Computed values

[HSE06-D3(BJ)//r2SCAN+rVV10] α-cristobalite SiO₂(101) with 4.9 NH₂ per nm², etch step (*O)2SiF2 + HF(g) + HF(g) → (*O)SiF3 + *OH + HF(g) (HF breaking the Si-O back bond, with a second HF as the proton's relay; once the site has reacted with 1 HF), 1.63 nm² cell (remark: not checked against measurements; the surface is metastable, as it has a lower form): ΔE_ads of the co-adsorbed reactant pair (negative if favorable) = -1.25 eV, ΔE (separated reactants → separated products) = -0.16 eV, reaction energy from separated reactants to separated products at the most favorable site found = -0.40 eV, reaction energy from separated reactants to adsorbed products = -0.61 eV
[r2SCAN+rVV10] (2×1)-reconstructed Si(100) surface with one NH₂/H pair on every dimer and all NH₂ on the same side of the row, etch step (*Si)2(*SiH)Si(NH2) + HF(g) + HF(g) → (*Si)2(*SiH)SiF + HF(g) + NH3(g) (HF replacing NH2, with a second HF as the proton's relay), 1.18 nm² cell (remark: not checked against measurements): ΔE_ads of the co-adsorbed reactant pair (negative if favorable) = -1.70 eV, ΔE (separated reactants → separated products) = -0.84 eV, reaction energy from separated reactants to adsorbed products = -1.52 eV, total desorption energy of the two gaseous products = 0.68 eV
[HSE06-D3(BJ)//r2SCAN+rVV10] β-Si₃N₄(0001) substrate with reactive-site densities of 6.0 NH₂/nm² and 6.0 NH/nm², reaction N-AlCl2* + NH3 + NH3 → N-AlCl(NH2)* + NH3·HCl (co-reactant's ligand exchange; following N-H* + AlCl3 → N-AlCl2* + HCl; the grafted Al is bonded to one N and two NH2 of the surface), 1.50 nm² cell (remark: not checked against measurements): E_ads of both co-adsorbed molecules before reaction (negative if bound) = -0.84 eV